crystal	symmetry	case	functional	remark	result
monoclinic HfO₂	#14	F substituting for O neighboring Sn substituting for Hf (FO–SnHf), charge 0, spin 1/2, on the O site with 3 Hf at a mean 2.08 Å, about C1 symmetry, nucleus: Hf with 7 O at 2.01 to 2.29 Å, 3.84 Å from the atom with the most spin	HSE	this charge is never the stable one	∫(ρ↑ − ρ↓) dV over the atom's Voronoi cell 0.005 electrons; d-orbital spin population in the atom's PAW sphere 0.005 electrons
third saddle point along the reaction path for Sc–O bond rupture by H₃PO₄ in water-solvated ScF₂(H₂O)-OSc(OH)₂(H₂O) (cluster model for Sc₂O₃)	-	3 further explicit waters, etchant at 1 mol/L, a path on which the metal first binds the new group; at this point: Sc-O breaks	ωB97M-V/SMD//B3LYP-D4	-	Wiberg bond index of the Sc–O bond to the leaving group 0.07; IAO-derived charge of the scandium center 1.43 e; q_IAO(leaving O) -0.69 e
Si₅₂N₅₆H₁₆ model of Si-rich a-SiN:H with 13% hydrogen content	-	reaction Si-N + HBr → Si-Br + H-N of one molecule with one Si-N bond, lowest obtained in a survey of bonds of the same type	PBE0-D3(BJ) on r2SCAN+rVV10 geometries	barely checked against measurements; the glass is a bond-switching model; probably about 0.2 eV too low, to judge by coupled cluster on molecules; the molecule may have easier ways to react; the attacked bond doesn't fully break	saddle-point energy (isolated molecule + pristine glass taken as zero) -0.41 eV
orthorhombic Hf₀.₅Zr₀.₅O₂(100)/amorphous SiO₂ stack	-	Si atom (bonded to 3 O at 1.63 to 1.70 Å and 1 Al at 2.53 Å; bonded to the added Al; at the interface) at an O vacancy with 2 Al in place of Hf and Zr beside it (charge -2; 1.0 Å into the orthorhombic Hf0.5Zr0.5O2 from the interface) in a stack	HSE	one small model of the interface; the alloy is an ordered stand-in	net charge on Si from ground-state IAO population analysis 1.16 e
amorphous Si₃N₄ functionalized with NH₂ (4.3/nm²) and NH (4.3/nm²)	-	etch step (*N)2(*NH)Si(NH2) + HF(g) → (*N)(*NH)SiF(NH2) + *NH (HF breaking the Si-N back bond (to *N), with a neighbouring group of the surface as the proton's relay), Si center with Si-N distances of 1.71, 1.71, 1.81 and 1.85 Å before reaction, 1.85 Å bond cleaved, 1.16 nm² simulation cell	RPBE//r2SCAN+rVV10	r2SCAN+rVV10 missed its lab check on barriers; a higher saddle may lie on the way; its edge-sharing tetrahedra may be unusually reactive; one patch of a glass that a learned potential made; one site of one small amorphous model; the saddle covers only a later part of the step; the saddle covers only part of the step; the surface is metastable, as it has a lower form	reverse barrier 2.20 eV
gaseous Ru(PF3)5	-	name: pentakis(trifluorophosphine)ruthenium	G0W0@ωB97X-D3(BJ)//ωB97X-D3(BJ)	not checked against measurements	IE of occupied level 13, numbered from the top with degenerate levels merged 19.4 eV; IE of occupied level 14, numbered from the top with degenerate levels merged 19.6 eV; IE of occupied level 15, numbered from the top with degenerate levels merged 19.7 eV; IE of occupied level 16, numbered from the top with degenerate levels merged 19.7 eV; IE of occupied level 17, numbered from the top with degenerate levels merged 20.1 eV; IE of occupied level 18, numbered from the top with degenerate levels merged 22.7 eV
amorphous SiO₂ (4.1 F nm⁻²)	-	etch step (*O)2SiF2 + CF3(g) → (*O)SiF2• + *OCF3 (CF3• breaking the Si-O back bond, from the O side; once the site has reacted with 1 HF), site with one Si atom initially bonded to two F (1.56, 1.57 Å) and two O (1.60, 1.60 Å), 1.45 nm² surface cell	rev-vdW-DF2//r2SCAN+rVV10	r2SCAN+rVV10 missed its lab check on barriers; a structure isn't fully relaxed; one patch of a glass that a learned potential made; one site of one small amorphous model; semilocal DFT tends to lower or remove radicals' barriers; the surface is metastable, as it has a lower form	TS energy relative to separated reactants 3.03 eV
W migration along the Ti-terminated Ir(111)/TiN(111) coincidence interface	-	16:13 lattice match, 13.9° rotation, strains of 0.8% and 0.8% in TiN	GGA-PBEsol	the same calculation in r2SCAN missed its lab check; an idealized interface	ΔE_sub of W relative to the most stable W state there 0.00 eV
NbN	#187	interstitial Pt (Ptᵢ)	RPBE on r2SCAN geometries	not checked against measurements; it pushes an atom of N off its site	dissolution energy of Pt, referenced to bulk Pt 10.73 eV
HfN	#225	Sb substituting for N (SbN)	PBEsol on r2SCAN geometries	not checked against measurements	Sb impurity formation energy, referenced to bulk Sb and N₂ 10.22 eV
interstitial H near the interface of HfO2 on Ga-terminated GaAs(001)	-	2.5 Å into the GaAs from interface 2, the lower cation-terminated (001) face of GaAs against HfO2, bonded to 1 As at charge +1, bonded to 1 Ga at charge -1	r²SCAN	one site in one model; a metastable level in HSE06; its depth differs with its charge; the same calculation in HSE06 missed its lab check	defect transition level (0/-1) above EV of GaAs 0.56 eV
GaN	-	Be substituting for Ga neighboring Ca substituting for Ga (BeGa–CaGa), overall spin moment 0 μB when the defect charge is 0, 1 μB when it is -1	HISS	one vibration describes it poorly; from an extrapolated curve; such values missed their lab check	Huang–Rhys factor S for relaxation in charge state 0 from the geometry of charge state -1 36; Huang–Rhys factor S for relaxation in charge state -1 from the geometry of charge state 0 68
Mg on Hf's site in a stack of monoclinic HfO₂(010) between Mo(110) electrodes	-	interface 1, 2.8 Å from the electrode's outermost plane, site bonded to 1 Mo and 5 O, 9.4×10¹³ /cm²	r²SCAN	one site in one model; includes another atom's leaving its site; another form of the defect shifts it differently; only its sign was checked against measurements	electron injection barrier shift (positive = EWF increase) 0.03 eV
gas-phase dissociative ionization e⁻ + Hf(NMe2)2(OEt) → Hf(NMe2)(OEt) + NMe2⁺ (rearranged) + 2 e⁻	-	-	r2SCAN-D4//ωB97X-D3(BJ)	not checked against measurements	0 K thermochemical threshold energy 9.95 eV
polar orthorhombic ZrO₂ (space group Pca2_1) with 6.25% of the cations replaced by Mg and 12.5% by Nb	-	zero stress, one Zr₂₆Nb₄Mg₂O₆₄ special quasirandom structure (SQS)	r2SCAN+rVV10	-	ρ 5.924 g/cm³; effective polar phonon frequency 296 cm⁻¹
rutile SnO2	P42/mnm	Ga on Sn's site next to In on Sn's site, charge -1, spin 1/2, about Cs symmetry, nucleus: Sn with 6 O at 2.05 to 2.09 Å, 3.61 Å from the atom with the most spin	DD-PBE0 on HSE06 geometries	-	∫(ρ↑ − ρ↓) dV over the atom's Voronoi cell 0.000 electrons
isolated Mo adatom on Al(111) with 25% Zn in the top layer	-	-	GGA-PBEsol	not checked against measurements; the adatom is metastable, as it's lower once it enters or rearranges the surface; it may sink or react before it hops; the adatom is partly embedded, or the surface buckles under it; functionals disagree on its spin; the added element's arrangement is assumed	surface migration energy by the hopping mechanism, easiest direction 0.819 eV; exchange diffusion barrier with a surface atom 0.032 eV
gas-phase reaction MoHF₅ + H₂ → MoH₂F₄ + HF	-	-	ωB97X-D3(BJ)	a species has a lower, rearranged form	Mo–H internuclear separation for the new bond in the first-listed product 1.64 Å; first-product Mayer bond order for the newly created Mo–H bond 0.93; partial atomic charge (Hirshfeld) on Mo in product 1 0.96 e
B-doped anatase TiO₂ (3 B substituting for Ti and 1 interstitial B per 12 formula units)	-	most stable of the configurations tested, unstressed P1 structure, axes as in ideal anatase with a ≤ b, single-domain constant-strain values at 0 K	GGA-PBEsol	the same calculation in r2SCAN+rVV10 missed its lab check	mean static dielectric constant ε0 23.3; static κ along the a axis 26.0; b-axis static k value 26.9; static permittivity parallel to the c axis 16.9
a-InGaZnO (In:Ga:Zn = 2:1:2)	-	O atom (neighbours Ga at 1.82 Å (which has 4 O), Ga at 1.87 Å (4 O), Zn at 2.01 Å (5 O)), pristine structure from quench run 5, 1 eV line broadening, absolute energy scale set by the measured peak of ZnO	LAK with a full core hole on r2SCAN geometries	not checked against measurements; a learned potential made the glass	O K-edge XANES peak height (absolute cross section, peak 1 of 3) 1.32 Mb; O K-edge XANES peak height (absolute cross section, 2nd of 3 peaks) 0.45 Mb; σ_peak (O K-edge XAS, peak 3 of 3) 0.41 Mb
ZnTe	-	vanadium substituting for Zn	DD-RSH-CAM	-	dNN(V–Te) at q = +1 2.64 Å; V off-site displacement, q = +1 0.08 Å; dNN(V–Te) at q = 0 2.71 Å; V off-site displacement, q = 0 0.14 Å; dNN(V–Te) at q = -1 2.67 Å; V off-site displacement, q = -1 0.12 Å
aqueous [Cu(NH3)3(H2O)3]³⁺	-	octahedral, singlet	ωB97M-V/SMD//B3LYP-D4 with no outer waters	-	highest occupied orbital eigenvalue εH -11.825 eV; energy of the lowest unoccupied molecular orbital (which may be diffuse) -3.439 eV; ΔG_solv (implicit solvent) -1915.4 kJ/mol; electric dipole moment μ (centre-of-mass origin) 1.77 D
hexagonal BN	-	C substituting for B neighboring Si substituting for B (CB–SiB), at the measured lattice, charge 0, atom: C with 3 N at 1.33 to 1.40 Å, part of the defect	HSE06 ΔSCF on r2SCAN geometries	such values missed their lab check; less sure, as charge may have moved towards the hole	C 1s binding energy minus that of carbon substituting for nitrogen in charge state -1 8.21 eV
a shorted capacitor of polar (Pca21) Hf0.5Zr0.5O2 (001) between Mo(110) electrodes	-	8 cation planes thick, ordered alloy, bcc Mo strained to fit the film, abrupt single-domain model, polarization counted from cubic fluorite, with W in place of the metal of the electrode's first plane at its top interface, polarized away from the top interface, at the interface that the polarization points toward	r2SCAN+rVV10	not checked against measurements	height of the first electrode layer above the film's outermost cations 2.57 Å; first-layer buckling of the electrode 0.35 Å; areal charge density σ of the nearer electrode half from Bader analysis 0.24 e/nm²; Bader atomic charge averaged over the film's outermost O atoms -1.26 e; Δz_max of the film's O beyond its outermost cations 1.11 Å